{"compound": "an O vacancy with 2 La in place of 2 Hf beside it near the interface of monoclinic HfO2(001) on amorphous SiO2", "system": "0.2 Å into the monoclinic HfO2 from interface 1", "method": "hybrid DFT (HSE06)", "remark": "one site in one model; the defect moves or rebonds away from this site; a hybrid's energy for a metal is a doubtful reference; not checked against measurements", "passivation reaction energy (negative if exothermic) exchanging atoms with double hcp La and hcp Hf (Fermi level at mid-gap of monoclinic HfO2) [eV]": 3.76}